First-principles data

When Si adatom on free-standing phosphorene is calculated with r²SCAN+rVV10 (remark: not checked against measurements), the binding energy of the free neutral atom to the sheet (positive if bound) is 2.89 eV.